DFT results

formula & space group & functional & mean net atomic charge of Ba from Bader analysis [e] & mean net atomic charge of Np from Bader analysis [e] & mean net atomic charge of Sn from Bader analysis [e] & mean net atomic charge of S from Bader analysis [e] \\
\hline
Ba$_{2}$NpSnS$_{6}$ & #14 & r²SCAN+rVV10 & 1.52 & 1.99 & 1.74 & -1.13 \\